compound	system	method	remark	ΔE_TS vs. isolated reactants [eV]	reverse activation energy from an intermediate [eV]
α-cristobalite SiO2(101) with 4.9 single silanols per nm²	etch step (*NH)(*O)2SiF + HF(g) + NH3(g) → (*NH)(*O)SiF2 + *OH + NH3(g) (HF breaking the Si-O back bond, with NH3 as the proton's relay; NH in place of one of the site's O neighbours), 1.63 nm² cell	HSE06-D3(BJ)//r2SCAN+rVV10	r2SCAN+rVV10 missed its lab check on barriers; a barrierless path may exist; the saddle may be that of another motion	-0.24	0.12